Simulation summary

When the (110) bcc V/(0001) hcp Ru heterojunction (bottom-to-top order, ≤2.5% strain, close-packed directions aligned) is calculated with r2SCAN meta-GGA (remark: an idealized interface), the interplanar spacing across the interface between the lower V and upper Ru crystals is 2.12 angstrom and the V–Ru distance of closest approach at the interface with Ru on top of V is 2.45 angstrom.